According to rVV10, YGe2SbTe5 (P3m1) (P3m1 order with 40% unlike pairs) has a unit-cell parameter a of 4.328 Å, a c lattice constant of 17.80 Å, a crystallographic density Dx of 5.718 g/cm³ and an average nearest-neighbor distance of 2.990 Å. According to SevenNet-0 (machine-learned potential), trigonal Al5InN6 (P-3m1) (+1.8% shear strain between [1-100] and [0001]) has a strain energy of 1.258 meV/atom and a shear stress of 2.465 GPa. According to PBEsol, a two-dimensional structure of ZrTiP2Cl2 (+1% biaxial strain in its plane) (remark: doubtful) has an electron work function of 5.53 eV. According to PBE, Hf2Ti2CN3 (R-3m) (+4.5% uniaxial strain along [0001], other dimensions held) has an average nearest-neighbor distance of 2.235 Å, a shortest Ti nearest-neighbour distance of 2.182 Å and a d_max from Ti to its first coordination shell of 2.243 Å.